BaIrSbO6 in P312 | r2SCAN | Sb quadrupolar coupling constant CQ (absolute value): 77.1 MHz | highest pure quadrupole resonance frequency of antimony: 23.1 MHz | oxygen electric field gradient (Vzz): 7.86 ×10²¹ V/m² | O quadrupolar asymmetry parameter ηQ: 0.90 | O quadrupolar coupling constant CQ (absolute value): 4.87 MHz | highest pure quadrupole resonance frequency of oxygen: 1.31 MHz
tetragonal Y2AuZn3Al4 in P-4m2, #115 | r2SCAN | spectral reflectance R(λ) at 450 nm: 54 % | spectral reflectance R(λ) at 550 nm: 56 % | spectral reflectance R(λ) at 633 nm: 53 % | spectral reflectance R(λ) at 650 nm: 52 %
tetragonal NiRh6Pt in P4/mmm, #123 | r2SCAN | density of states at the Fermi energy including spin-orbit interaction: 1.13 per eV per atom | cohesive energy including spin-orbit coupling: 5.15 eV atom⁻¹
triclinic NaC10NF14 in P-1, #2 | HSE06 | theoretical E_gap: 5.11 eV
cubic Ca6Ir7Al16 in Fm-3m, #225 | r2SCAN | DOS at the Fermi level: 0.27 per eV per atom
monoclinic RbNaYF5 in C2/c, #15 | r2SCAN | atomic volume: 19.5 A^3/atom
orthorhombic Ba3AlP3 in Pnma, #62 | r2SCAN+rVV10 | B/G: 1.73 | longitudinal elastic wave velocity (vl): 3.99 km/s | shear sound velocity: 2.28 km/s | average elastic wave velocity vm: 2.53 km/s | Debye temperature θD: 243 K | minimum lattice thermal conductivity: 0.49 W m⁻¹ K⁻¹
orthorhombic VC10N2H8F3 in I222, #23 | r2SCAN+rVV10 | C11: 81.5 GPa | C12: 11.7 GPa | C13: 5.5 GPa | C22: 43.2 GPa | C23: 9.7 GPa | C33: 259 GPa
tetragonal TiPd4Zn5 in P4/mmm, #123 | r2SCAN | Ti 3d orbital occupancy per atom: 3.2 | occupied Ti 3d band center relative to the Fermi level: -1.52 eV | Pd 4d orbital occupancy per atom: 9.6 | occupied Pd 4d band center relative to the Fermi level: -3.36 eV | Zn 3d orbital occupancy per atom: 10 | occupied Zn 3d band center relative to the Fermi level: -7.48 eV
tetragonal Pt2MnGa in I4/mmm, #139 | r2SCAN | saturation magnetisation μ_0M_s: 0.87 T | spin polarisation at the Fermi level: -18 %
CrIrI6 in C2 | r2SCAN+U+rVV10 | E_hull: 11 meV per atom | density: 6.21 g/cm³ | SOC-corrected formation energy: -0.351 eV atom⁻¹
monoclinic Ba3InN in C2/m, #12 | r2SCAN+rVV10 | volume scaling exponent of the magnetic moment: 0.22 | bulk modulus −V(∂P/∂V): 20.7 GPa
hexagonal CoSn in P6_3/mmc, #194 | r2SCAN with spin–orbit coupling | Co orbital magnetic moment (spin quantization axis along [210]): 0.079 μB | orbital magnetic moment of cobalt with spins along the b axis: 0.080 μB
triclinic MnTa2F12 in P-1, #2 | r2SCAN+U+rVV10 | absolute local spin moment on Mn including SOC: 4.26 μB | total spin moment (SOC included): 5.00 μB per formula unit
tetragonal Fe2NiCuN in P4/mmm, #123 | r2SCAN | volume scaling exponent of the magnetic moment: 0.58 | bulk modulus −V(∂P/∂V): 194 GPa
hexagonal Sc4AuSiC2 in P-6m2, #187 | r2SCAN | Sc 3d partial density of states at the Fermi level per eV per Sc atom: 0.71 | Au 5d partial density of states at the Fermi level per eV per Au atom: 0.034 | Si 3p partial density of states at the Fermi level per eV per Si atom: 0.29 | C 2p partial density of states at the Fermi level per eV per C atom: 0.055
orthorhombic La2MgAl2 in Cmmm, #65 | r2SCAN | spectral reflectance R(λ) at 450 nm: 55 % | spectral reflectance R(λ) at 550 nm: 57 % | spectral reflectance R(λ) at 633 nm: 58 % | spectral reflectance R(λ) at 650 nm: 58 %
tetragonal Zr2Pt9Zn in P4/mmm, #123 | r2SCAN | NN Pt–Pt separation: 2.77 Å | minimum Pt–Zn interatomic distance: 2.77 Å | minimum Zr–Pt interatomic distance: 2.79 Å
monoclinic Tl3Mg2PaS6 in C2/m, #12 | r2SCAN | theoretical E_gap: 1.68 eV
orthorhombic ScPuS3 in Pnma, #62 | r2SCAN | effective density of states for holes at T = 300 K: 2.3e+20 cm⁻³ | VB1–VB2 splitting in the spin channel of the VBM: 0.00 eV | magnitude of the VBM offset between spin channels: 0.85 eV
orthorhombic lithium iron(II) chloride in Imma, #74 | r2SCAN+U | maximum spin moment within an atomic sphere: 3.61 μB | energy of the lowest competing magnetic order relative to the lowest altermagnetic order: -4.4 meV per magnetic atom
monoclinic SrZnIn in C2/m, #12 | r2SCAN | C11: 68.3 GPa | C12: 21.8 GPa | C13: 21.8 GPa | C22: 86.8 GPa | C23: 26.1 GPa | C33: 76.9 GPa
monoclinic Ca4RhPd in C2/c, #15 | r2SCAN | C44: 15.5 GPa | C55: 16.4 GPa | C66: 6.6 GPa | C15: 5.8 GPa | C25: 3.9 GPa | C35: 0.5 GPa
monoclinic K2Pt(NO2)4Cl2 in P2_1/c, #14 | r2SCAN shifted to the HSE06 gap | long-wavelength limit of the optical refractive index n∞: 1.85 | high-frequency dielectric constant: 3.44 | refractive index at 589 nm: 1.94 | Δn (long-wavelength limit): 0.182 | birefringence (λ = 589 nm): 0.195 | Abbe number: 12; vs lab value: K2Pt(NO2)4Cl2 (phase not stated): refractive index 1.73 (single crystal, middle principal value, isomer with Cl trans to Cl)
tetragonal YMg8Cu4 in I4/mmm, #139 | r2SCAN | Re(ε) at 633 nm: -8.8 | ε2 at 633 nm: 15
triclinic C20H28CuN10O8 in P-1, #2 | r2SCAN+rVV10 | B/G: 2.75 | longitudinal elastic wave velocity (vl): 3.89 km/s | shear sound velocity: 1.92 km/s | average elastic wave velocity vm: 2.16 km/s | Debye temperature θD: 310 K | minimum lattice thermal conductivity: 1.0 W m⁻¹ K⁻¹
monoclinic Bi2PdF8 in C2/m, #12 | r2SCAN+rVV10 | VB1–VB2 splitting in the spin channel of the VBM: 0.07 eV
orthorhombic Ca2Ni5Si4 in Fmmm, #69 | r2SCAN | C44: 67.6 GPa | C55: 95.0 GPa | C66: 31.0 GPa
trigonal Y3AsTe2 in P-3m1, #164 | r2SCAN+rVV10 | average volume of yttrium atoms by Bader partitioning: 16.7 Å3 | average volume of arsenic atoms by Bader partitioning: 34.1 Å3 | average volume of tellurium atoms by Bader partitioning: 40.2 Å3
tetragonal K4InI5 in I4/mmm, #139 | r2SCAN+rVV10 | hole effective mass in the ab plane: 0.28 m_0
Li4I3Br in Pmn21 | r2SCAN shifted to the HSE06 gap with spin–orbit coupling | refractive index na at 589 nm: 1.82 | b-axis refractive index at 589 nm: 1.82 | index of refraction for c-polarized light (589 nm): 1.83
rhombohedral Sr3LaY3Te8 in R-3m, #166 | r2SCAN+rVV10 | ε2^inter(0.5 eV): 4.2 | ε2^inter(0.75 eV): 0.67 | ε2^inter(1 eV): 0.33 | ε2^inter(1.25 eV): 0.61 | ε2^inter(1.5 eV): 0.48 | ε2^inter(2 eV): 0.90